DFT results

## HfS2(0001) [P-3m1] covered by AlN(0001)A [P6_3mc]
r2SCAN+rVV10 with HSE06 band edges results
band offset VBM(AlN) − VBM(HfS2): -2.63 eV
band offset CBM(AlN) − CBM(HfS2): 1.17 eV

## AlAs(110) [F-43m]/MoSe2(0001) [P6_3/mmc] interface
r2SCAN+rVV10 results
work per unit area to separate the interface into two free surfaces: 0.242 J m-2
shortest distance across the interface: 3.45 Å
interface dipole barrier: -0.0709 eV